Within RPBE//r2SCAN+rVV10, the etch step (*Si)GeH2Cl + HCl(g) → *SiH + GeH2Cl2(g) (HCl breaking the last Ge-Si back bond) on Si(111) with a monolayer of H (one on each outermost Si atom) (1.15 nm² cell) (remark: not checked against measurements) is found to have a reactant adsorption energy (negative if bound) of -0.01 eV, an E(separated products) − E(separated reactants) of -0.46 eV, a final-state energy relative to the separated reactants (products still adsorbed) of -0.32 eV and an E_des of the gaseous product of -0.14 eV. Within ωB97M-V//r2SCAN+rVV10 with a CCSD(T) cluster correction, the etch step (*O)3Si(OH) + COF2(g) → (*O)3SiF + COF(OH)(g) (COF2 replacing OH) on amorphous SiO2 with an OH coverage of 4.1 nm⁻² (at a site where one Si atom starts bonded to O at 1.59, O at 1.61, O at 1.64, O at 1.65 Å, 1.45 nm² cell) (remark: not checked against measurements; one patch of a glass that a learned potential made; one site of one small amorphous model; the surface is metastable, as it has a lower form) is found to have an adsorption energy before reaction (negative if bound) of -0.46 eV, an E_rxn, isolated reactants to isolated products of -0.74 eV, an E(adsorbed products) − E(separated reactants) of -1.09 eV and an energy change on desorption of the gaseous product of 0.35 eV.